We ran PBEsol (partly with r²SCAN force constants) + T-matrix and Boltzmann transport on Cu on C's site in 3C-SiC [F-43m] (charge +3, Cu relaxed off the site, like an interstitial beside a vacancy, no free-carrier scattering, 1e20 defects/cm³) (remark: the same calculation in r2SCAN missed its lab check on dopants that give free carriers; the defect's scattering is probably a little low; from a small supercell, whose images affect the defect strongly) and found that its mean phonon scattering rate at 2 THz due solely to defect-induced IFC changes is 0.56 ns⁻¹, its mean phonon scattering rate at 3 THz due solely to defect-induced IFC changes is 4.1 ns⁻¹, its mean phonon scattering rate at 4 THz due solely to defect-induced IFC changes is 27 ns⁻¹, its mean phonon scattering rate at 6 THz due solely to defect-induced IFC changes is 230 ns⁻¹, its mean phonon scattering rate at 8 THz due solely to defect-induced IFC changes is 150 ns⁻¹ and its mean phonon scattering rate at 12 THz due solely to defect-induced IFC changes is 130 ns⁻¹. We ran PBEsol (partly with r²SCAN force constants) + T-matrix and Boltzmann transport on phosphorus incorporated on the aluminum sublattice (P$_{\mathrm{Al}}$) in α-aluminum oxide (charge -2, P relaxed off the site, no free-carrier scattering, 1e20 defects/cm³) (remark: the same calculation in r2SCAN missed its lab check on dopants that give free carriers; the defect's scattering is probably a little low) and found that its mean phonon scattering rate at 2 THz due solely to defect-induced IFC changes is 2.4 ns⁻¹, its mean phonon scattering rate at 3 THz due solely to defect-induced IFC changes is 13 ns⁻¹, its mean phonon scattering rate at 4 THz due solely to defect-induced IFC changes is 130 ns⁻¹, its mean phonon scattering rate at 6 THz due solely to defect-induced IFC changes is 270 ns⁻¹, its mean phonon scattering rate at 8 THz due solely to defect-induced IFC changes is 230 ns⁻¹ and its mean phonon scattering rate at 12 THz due solely to defect-induced IFC changes is 240 ns⁻¹. We ran r²SCAN + T-matrix and Boltzmann transport on P on Ga's site in beta-Ga2O3 [C2/m] (tetrahedral Ga site, charge +2, no free-carrier scattering, 1e20 defects/cm³) (remark: this method missed its lab check on dopants that give free carriers; the defect's scattering is probably a little low) and found that its mean phonon scattering rate at 1.5 THz due solely to defect-induced IFC changes is 2.8 ns⁻¹, its mean phonon scattering rate at 2 THz due solely to defect-induced IFC changes is 14 ns⁻¹, its mean phonon scattering rate at 3 THz due solely to defect-induced IFC changes is 74 ns⁻¹, its mean phonon scattering rate at 4 THz due solely to defect-induced IFC changes is 95 ns⁻¹ and its mean phonon scattering rate at 6 THz due solely to defect-induced IFC changes is 98 ns⁻¹. When calcium incorporated on the gallium sublattice (Ca$_{\mathrm{Ga}}$) in ZB gallium arsenide (charge -1, no free-carrier scattering, 1e20 defects/cm³) is calculated with HSE06 (partly with r²SCAN force constants) + T-matrix and Boltzmann transport (remark: the same calculation in r2SCAN missed its lab check on dopants that give free carriers; the defect's scattering is probably a little low; from a small supercell, whose images affect the defect strongly), the mean phonon scattering rate at 0.5 THz due solely to defect-induced IFC changes is 0.18 ns⁻¹, the mean phonon scattering rate at 1 THz due solely to defect-induced IFC changes is 8.0 ns⁻¹, the mean phonon scattering rate at 1.5 THz due solely to defect-induced IFC changes is 95 ns⁻¹, the mean phonon scattering rate at 2 THz due solely to defect-induced IFC changes is 96 ns⁻¹, the mean phonon scattering rate at 3 THz due solely to defect-induced IFC changes is 59 ns⁻¹ and the mean phonon scattering rate at 4 THz due solely to defect-induced IFC changes is 5.1 ns⁻¹. We ran r²SCAN + T-matrix and Boltzmann transport on substitutional tantalum (Ta$_{\mathrm{Si}}$) in diamond cubic silicon (charge +1, Ta relaxed off the site, no free-carrier scattering, 1e20 defects/cm³) (remark: this method missed its lab check on dopants that give free carriers) and found that its mean phonon scattering rate at 1 THz due solely to defect-induced IFC changes is 0.25 ns⁻¹, its mean phonon scattering rate at 1.5 THz due solely to defect-induced IFC changes is 1.4 ns⁻¹, its mean phonon scattering rate at 2 THz due solely to defect-induced IFC changes is 5.8 ns⁻¹, its mean phonon scattering rate at 3 THz due solely to defect-induced IFC changes is 92 ns⁻¹, its mean phonon scattering rate at 4 THz due solely to defect-induced IFC changes is 140 ns⁻¹ and its mean phonon scattering rate at 6 THz due solely to defect-induced IFC changes is 100 ns⁻¹. When a hydrogen interstitial defect (H$_{\mathrm{i}}$) in m-hafnia (charge +1, no free-carrier scattering, 1e20 defects/cm³) is calculated with HSE06 (partly with r²SCAN force constants) + T-matrix and Boltzmann transport (remark: the same calculation in r2SCAN missed its lab check on dopants that give free carriers; the defect's scattering is probably a little low; the host's anharmonic force constants fit less well than usual), the mean phonon scattering rate at 1.5 THz due solely to defect-induced IFC changes is 0.40 ns⁻¹, the mean phonon scattering rate at 2 THz due solely to defect-induced IFC changes is 1.4 ns⁻¹, the mean phonon scattering rate at 3 THz due solely to defect-induced IFC changes is 9.9 ns⁻¹, the mean phonon scattering rate at 4 THz due solely to defect-induced IFC changes is 23 ns⁻¹, the mean phonon scattering rate at 6 THz due solely to defect-induced IFC changes is 41 ns⁻¹ and the mean phonon scattering rate at 8 THz due solely to defect-induced IFC changes is 50 ns⁻¹. We ran HSE06 (partly with r²SCAN force constants) + T-matrix and Boltzmann transport on bismuth incorporated on the zinc sublattice (Bi$_{\mathrm{Zn}}$) in wurtzite zinc oxide (charge +1, no free-carrier scattering, 1e20 defects/cm³) (remark: the same calculation in r2SCAN missed its lab check on dopants that give free carriers; the defect's scattering is probably a little low) and found that its mean phonon scattering rate at 1.5 THz due solely to defect-induced IFC changes is 49 ns⁻¹, its mean phonon scattering rate at 2 THz due solely to defect-induced IFC changes is 180 ns⁻¹, its mean phonon scattering rate at 3 THz due solely to defect-induced IFC changes is 51 ns⁻¹ and its mean phonon scattering rate at 4 THz due solely to defect-induced IFC changes is 40 ns⁻¹. When arsenic incorporated on the gallium sublattice (As$_{\mathrm{Ga}}$) in wurtzite gallium nitride [P6$_{3}$mc, #186] (neutral, 1e20 defects/cm³) is calculated with HSE06 (partly with r²SCAN force constants) + T-matrix and Boltzmann transport (remark: the same calculation in r2SCAN missed its lab check), the mean phonon scattering rate at 1 THz due solely to defect-induced IFC changes is 0.13 ns⁻¹, the mean phonon scattering rate at 1.5 THz due solely to defect-induced IFC changes is 0.82 ns⁻¹, the mean phonon scattering rate at 2 THz due solely to defect-induced IFC changes is 3.7 ns⁻¹, the mean phonon scattering rate at 3 THz due solely to defect-induced IFC changes is 60 ns⁻¹, the mean phonon scattering rate at 4 THz due solely to defect-induced IFC changes is 73 ns⁻¹ and the mean phonon scattering rate at 6 THz due solely to defect-induced IFC changes is 53 ns⁻¹. When a boron interstitial defect (B$_{\mathrm{i}}$) in periclase (magnesium oxide) (charge +3, no free-carrier scattering, 1e20 defects/cm³) is calculated with r²SCAN + T-matrix and Boltzmann transport (remark: this method missed its lab check on dopants that give free carriers; the defect's scattering is probably a little low), the mean phonon scattering rate at 2 THz due solely to defect-induced IFC changes is 7.1 ns⁻¹, the mean phonon scattering rate at 3 THz due solely to defect-induced IFC changes is 36 ns⁻¹, the mean phonon scattering rate at 4 THz due solely to defect-induced IFC changes is 97 ns⁻¹, the mean phonon scattering rate at 6 THz due solely to defect-induced IFC changes is 260 ns⁻¹, the mean phonon scattering rate at 8 THz due solely to defect-induced IFC changes is 230 ns⁻¹ and the mean phonon scattering rate at 12 THz due solely to defect-induced IFC changes is 290 ns⁻¹. We ran PBEsol (partly with r²SCAN force constants) + T-matrix and Boltzmann transport on substitutional chromium (Cr$_{\mathrm{Ge}}$) in diamond-cubic germanium [Fd-3m, #227] (charge -1, 3 unpaired electrons, no free-carrier scattering, 1e20 defects/cm³) (remark: the same calculation in r2SCAN missed its lab check on dopants that give free carriers; leaves out scattering by the defect's spin or reorientation; from a small supercell, whose images affect the defect strongly; the host's gap nearly or wholly closes in this functional) and found that its mean phonon scattering rate at 0.5 THz due solely to defect-induced IFC changes is 1.5 ns⁻¹, its mean phonon scattering rate at 1 THz due solely to defect-induced IFC changes is 350 ns⁻¹, its mean phonon scattering rate at 1.5 THz due solely to defect-induced IFC changes is 52 ns⁻¹, its mean phonon scattering rate at 2 THz due solely to defect-induced IFC changes is 89 ns⁻¹, its mean phonon scattering rate at 3 THz due solely to defect-induced IFC changes is 70 ns⁻¹ and its mean phonon scattering rate at 4 THz due solely to defect-induced IFC changes is 6.8 ns⁻¹. We ran HSE06 (partly with r²SCAN force constants) + T-matrix and Boltzmann transport on chromium incorporated on the beryllium sublattice (Cr$_{\mathrm{Be}}$) in wurtzite beryllium oxide [P6$_{3}$mc, #186] (charge -1, 5 unpaired electrons, no free-carrier scattering, 1e20 defects/cm³) (remark: the same calculation in r2SCAN missed its lab check on dopants that give free carriers; the defect's scattering is probably a little low; leaves out scattering by the defect's spin or reorientation) and found that its mean phonon scattering rate at 3 THz due solely to defect-induced IFC changes is 1.1 ns⁻¹, its mean phonon scattering rate at 4 THz due solely to defect-induced IFC changes is 4.6 ns⁻¹, its mean phonon scattering rate at 6 THz due solely to defect-induced IFC changes is 110 ns⁻¹, its mean phonon scattering rate at 8 THz due solely to defect-induced IFC changes is 170 ns⁻¹, its mean phonon scattering rate at 12 THz due solely to defect-induced IFC changes is 120 ns⁻¹ and its mean phonon scattering rate at 16 THz due solely to defect-induced IFC changes is 140 ns⁻¹. When an iron interstitial defect (Fe$_{\mathrm{i}}$) in indium gallium zinc oxide [R3m, #160] (ordered model, charge +3, 5 unpaired electrons, no free-carrier scattering, 1e20 defects/cm³) is calculated with r²SCAN + T-matrix and Boltzmann transport (remark: this method missed its lab check on dopants that give free carriers; the defect's scattering is probably a little low; leaves out scattering by the defect's spin or reorientation; the real, disordered material conducts heat much less well), the mean phonon scattering rate at 0.5 THz due solely to defect-induced IFC changes is 0.055 ns⁻¹, the mean phonon scattering rate at 1 THz due solely to defect-induced IFC changes is 0.92 ns⁻¹, the mean phonon scattering rate at 1.5 THz due solely to defect-induced IFC changes is 6.4 ns⁻¹, the mean phonon scattering rate at 2 THz due solely to defect-induced IFC changes is 120 ns⁻¹, the mean phonon scattering rate at 3 THz due solely to defect-induced IFC changes is 140 ns⁻¹ and the mean phonon scattering rate at 4 THz due solely to defect-induced IFC changes is 160 ns⁻¹. We ran PBEsol (partly with r²SCAN force constants) + T-matrix and Boltzmann transport on phosphorus incorporated on the boron sublattice (P$_{\mathrm{B}}$) in c-boron nitride (charge +1, 1 unpaired electron, no free-carrier scattering, 1e20 defects/cm³) (remark: the same calculation in r2SCAN missed its lab check on dopants that give free carriers; the defect's scattering is probably a little low; leaves out scattering by the defect's spin or reorientation) and found that its mean phonon scattering rate at 3 THz due solely to defect-induced IFC changes is 0.051 ns⁻¹, its mean phonon scattering rate at 4 THz due solely to defect-induced IFC changes is 0.17 ns⁻¹, its mean phonon scattering rate at 6 THz due solely to defect-induced IFC changes is 0.94 ns⁻¹, its mean phonon scattering rate at 8 THz due solely to defect-induced IFC changes is 3.4 ns⁻¹, its mean phonon scattering rate at 12 THz due solely to defect-induced IFC changes is 31 ns⁻¹ and its mean phonon scattering rate at 16 THz due solely to defect-induced IFC changes is 85 ns⁻¹. We ran PBEsol (partly with r²SCAN force constants) + T-matrix and Boltzmann transport on Zn on Zr's site in monoclinic ZrO2 [P21/c] (charge -2, no free-carrier scattering, 1e20 defects/cm³) (remark: the same calculation in r2SCAN missed its lab check on dopants that give free carriers; the defect's scattering is probably a little low; the host's anharmonic force constants fit less well than usual) and found that its mean phonon scattering rate at 1.5 THz due solely to defect-induced IFC changes is 8.9 ns⁻¹, its mean phonon scattering rate at 2 THz due solely to defect-induced IFC changes is 63 ns⁻¹, its mean phonon scattering rate at 3 THz due solely to defect-induced IFC changes is 130 ns⁻¹, its mean phonon scattering rate at 4 THz due solely to defect-induced IFC changes is 120 ns⁻¹, its mean phonon scattering rate at 6 THz due solely to defect-induced IFC changes is 120 ns⁻¹ and its mean phonon scattering rate at 8 THz due solely to defect-induced IFC changes is 130 ns⁻¹. When lanthanum incorporated on the indium sublattice (La$_{\mathrm{In}}$) in bixbyite indium(III) oxide (C2-symmetric In site, neutral, 1e20 defects/cm³) is calculated with r²SCAN + T-matrix and Boltzmann transport (remark: this method missed its lab check), the mean phonon scattering rate at 0.5 THz due solely to defect-induced IFC changes is 0.021 ns⁻¹, the mean phonon scattering rate at 1 THz due solely to defect-induced IFC changes is 0.36 ns⁻¹, the mean phonon scattering rate at 1.5 THz due solely to defect-induced IFC changes is 2.6 ns⁻¹, the mean phonon scattering rate at 2 THz due solely to defect-induced IFC changes is 20 ns⁻¹, the mean phonon scattering rate at 3 THz due solely to defect-induced IFC changes is 40 ns⁻¹ and the mean phonon scattering rate at 4 THz due solely to defect-induced IFC changes is 26 ns⁻¹. When Na on Al's site in zinc-blende AlP [F-43m] (charge -2, no free-carrier scattering, 1e20 defects/cm³) is calculated with PBEsol (partly with r²SCAN force constants) + T-matrix and Boltzmann transport (remark: the same calculation in r2SCAN missed its lab check on dopants that give free carriers; the defect's scattering is probably a little low), the mean phonon scattering rate at 1 THz due solely to defect-induced IFC changes is 0.51 ns⁻¹, the mean phonon scattering rate at 1.5 THz due solely to defect-induced IFC changes is 5.1 ns⁻¹, the mean phonon scattering rate at 2 THz due solely to defect-induced IFC changes is 310 ns⁻¹, the mean phonon scattering rate at 3 THz due solely to defect-induced IFC changes is 100 ns⁻¹, the mean phonon scattering rate at 4 THz due solely to defect-induced IFC changes is 99 ns⁻¹ and the mean phonon scattering rate at 6 THz due solely to defect-induced IFC changes is 83 ns⁻¹.